Calculated properties

With DFT-LDA, we obtain for Cu3NiTeSe3 (space group R3m) (remark: doubtful: it includes the strain energy of another functional's geometry) an energy of mixing from Cu3NiTe4 and Cu3NiSe4 in the P-43m structure of -10.71 meV/atom.

With r²SCAN, we obtain for the (10-11) surface of Sr6Rh2Ag (space group P-31m) (9.5 Å film) a calculated band gap of 0.00 eV.

With MACE-MPA-0 (machine-learned potential), we obtain for Hg4Pd5 intermetallic (space group I4/mmm) an elastic constant C44 of 37.12 GPa, a highest zone-centre vibration of the computed cell of 159.2 cm⁻¹, a Poisson's ratio (Hill average) of 0.367, a longitudinal speed of sound in a polycrystal of 3.115 km/s, a transverse speed of sound in a polycrystal of 1.429 km/s and an elastic Debye temperature of 182.4 K.

Calculations on a neutral Rh antisite on the Zn site (RhZn) (next to 4 Cu, 2 Rh and 6 Zn) in RhCu2Zn5 intermetallic (space group C2/m) (calculated in a cell of 32 atoms) with DFT-LDA yield a density of states within about 0.4 eV of the Fermi level of 0.313 states/eV per atom.

With r²SCAN, we obtain for Re6Fe6AlGa3 intermetallic (space group Fmm2) a magnetic moment of 1.00 μB per atom.

Calculations on UAu2Al2 intermetallic (space group Cmme) with r²SCAN (remark: not the ground state) yield a density of states within about 0.2 eV of the Fermi level of 0.791 states/eV per atom, a spin polarisation near the Fermi level of 36.78 % and a largest spin moment on one atom of 2.629 μB.

Calculations on a neutral N monovacancy (VN) (site 1 of 4) in Ga2AlN2As (space group Pm) (calculated in a cell of 24 atoms) with GGA-PBEsol yield a density of states within about 0.4 eV of the Fermi level of 0.167 states/eV per atom.

With r²SCAN, we obtain for the (110) surface plane of FePd3Cu intermetallic (space group Cmcm) (7.6 Å thick layer) a mean distance to the nearest neighbour of 2.544 Å, a distance between the film's outermost nuclei of 7.177 Å and a shortest distance between two atoms of 2.510 Å.

Calculations on a neutral O interstitial in ScCu6Si2 (space group P4/mmm) (36-atom cell, from the pure elements) with GGA-PBEsol yield a formation energy of -1.56 eV.

With GGA-PBEsol, we obtain for Cs2HgClBr3 (space group Immm) a transverse speed of sound in a polycrystal of 1.060 km/s and an elastic Debye temperature of 106.1 K.

Calculations on a Ge-for-As substitution (GeAs) (next to 4 Ga) in InGa2As3 (indium gallium arsenide) (space group P31m) (site fraction 1/18) with r²SCAN yield a lattice constant a of 7.095 Å, a lattice constant c of 6.762 Å, a mean distance from the doped site to its 4 nearest neighbours of 2.447 Å and a change in volume per atom of -0.013 %.

With HSE, we obtain for TaTi2NbAl4 intermetallic (space group I4/mmm) (remark: doubtful: it includes the strain energy of another functional's geometry) an energy of mixing from TiNbAl2 and TaTiAl2 in the P4/mmm structure of 0.854 meV/atom.

Calculations on Sn2GeCl8 (space group P21/c) with r2SCAN+rVV10 yield a volume of 25.8 Å³ per atom.

Calculations on a neutral Rh monovacancy (VRh) (10-fold site) in Rh5In7 intermetallic (space group I4mm) (supercell of 36 atoms, under rhodium-rich conditions) with HSE (remark: doubtful: it includes the strain energy of another functional's geometry) yield a formation energy of 1.18 eV.

Calculations on a neutral Si monovacancy (VSi) (site 1 of 3) in Pt9NiSi5 (platinum nickel silicide) (space group I-4m2) (calculated in a cell of 30 atoms) with GGA-PBEsol yield a density of states within about 0.4 eV of the Fermi level of 0.306 states/eV per atom.

Calculations on a Si-for-P substitution (SiP) (next to 4 Ga) in InGa2P2Sb (space group Imm2) (site fraction 1/10) with r2SCAN+rVV10+SOC (remark: doubtful: it includes the strain energy of another functional's geometry) yield a substitution energy of 1.09 eV.

With r2SCAN+D3(BJ)-ATM, we obtain for a C-for-S substitution (CS) in orthorhombic SiS2 (site fraction 1/24) a substitution energy of 4.98 eV.

With GGA-PBEsol, we obtain for a Ba-for-Sc substitution (BaSc) (8-fold site) in Sc5Si3 (scandium silicide) (space group P63/mcm) (site fraction 1/20) a substitution energy of 3.27 eV.

With HSE, we obtain for the (100) surface plane of SrMg2O3 (strontium magnesium oxide) (space group Immm) (6.7 Å thick layer) a mean distance to the nearest neighbour of 2.045 Å, a distance between the film's outermost nuclei of 5.175 Å and a shortest distance between two atoms of 1.928 Å.

Calculations on a (100)-oriented CaGa2SiN4 surface (space group I-42m) (4.9 Å thick layer) with HISS+SOC yield an ionization energy of 5.92 eV.

With OFR2, we obtain for the (11-20) surface of Ru5Pt (space group P-6m2) (8.1 Å film) (remark: doubtful: it includes the strain energy of another functional's geometry) a surface energy of 3.36 J/m².

Calculations on a sheet of AlSCl (space group P3m1) (1-layer) with HSE06+D3 (remark: doubtful) yield an ionization energy of 8.79 eV.

Calculations on the (100) surface plane of Mg4AgCu intermetallic (space group I422) (16.2 Å thick layer) with v2-sregTM yield a work function of 3.62 eV.

With GGA-PBEsol, we obtain for a neutral C interstitial defect (C_i) in ZrOsAs (zirconium osmium arsenide) (space group P31m) (27-atom supercell, referenced to the pure elements) a formation energy of 1.03 eV.